r2SCAN gives Sr3IrIn (space group Pmmn) an interband ε2 at 0.5 eV of 48, an interband ε2 at 0.75 eV of 31, an interband ε2 at 1 eV of 24, an interband ε2 at 1.25 eV of 19, an interband ε2 at 1.5 eV of 12 and an interband ε2 at 2 eV of 11.